Simulation summary

When a neutral Cl self-interstitial in ClCs2I in R-3m (28-atom supercell, referenced to the pure elements) is calculated with MACE-MPA-0 (machine-learned potential), the ΔEf is -1.19 eV.

We ran PET-MAD-S 1.6 (machine-learned potential) on the (101) surface of W2B in I4/mcm (5.4 Å film) and found that its surface energy is 3.55 J/m².

When Al9Nb2Ti in C2/m is calculated with LDA, the lattice constant a is 13.70 angstrom, the unit-cell parameter b is 5.363 angstrom and the cell length c is 5.033 angstrom.

We ran rev-vdW-DF2 on a (110) film of Ga2IrLi (~8 Å thick) and found that its DOS within ~0.2 eV of EF is 0.404 states/eV per atom.

When an O4TiV(1 0 0) slab in I-4m2 (3.8 Å thick layer) is calculated with r²SCAN, the electron affinity is 4.71 eV.

We ran LDA on a neutral As-on-Al antisite in WZ AlAs (36-atom simulation cell, Al-rich chemical potentials) and found that its ΔEf is 3.16 eV.

We ran GGA-PBE on a (10-10) film of CTa2 (thickness ≈ 8 Å, V substituted for the outermost Ta) and found that its average nearest-neighbor distance ⟨dNN⟩ is 2.115 angstrom, its vertical height h between the lowest and highest atoms is 6.395 angstrom and its minimum distance d_min from a substitution site to any atom in the rest of the slab is 2.017 angstrom.

When a sheet of Bi4S5Te is calculated with GGA-PBE, the CBM effective mass is 0.14 m_e.